At the DFT-PBEsol level, Na2CuP (Cmcm, No. 63) (+1.2% strain applied along the [100] axis) shows a directionally averaged hole effective mass (harmonic mean) of 0.567 m0, an elastic strain energy of 0.573 meV/atom and an applied uniaxial stress (σ > 0 for tension) of 0.884 GPa.
At the DFT-PBEsol level, RuFe2Pd (P4/mmm, No. 123) (at 4 GPa) (remark: doubtful) shows a magnetization M of 0.00 Bohr magnetons per atom.